Computed values

compound & space group & system & method & static relative permittivity supplied to AMSET & effective energy of the polar optical phonons [meV] \\
\hline
CuLiAs$_{2}$ & Pna2$_{1}$, orthorhombic & temperature: 900, bands: hse06, carriers: electrons, doping: 19 & phonons at Γ and the response to a field (r2SCAN) & 18.9 & 28 \\
Sn$_{5}$Au$_{3}$P$_{6}$ & I$\bar{4}$3m, cubic & temperature: 600, bands: hse06, carriers: holes, doping: 19 & phonons at Γ and the response to a field (r2SCAN+rVV10) & 26.6 & 11 \\